Simulation summary

surface reaction CHOH_ads → CH_ads + OH_ads over Ru(10-15) | optB88-vdW//rev-vdW-DF2 (remark: not checked against measurements) | reaction energy (each species adsorbed separately) -1.40 eV